According to LDA, hexagonal Zr$_3$Ti$_3$Ge$_2$P in P$\bar{6}$2m (remark: doubtful: it includes the strain energy of another functional's geometry) has a formation energy per atom of -1.0 eV/atom.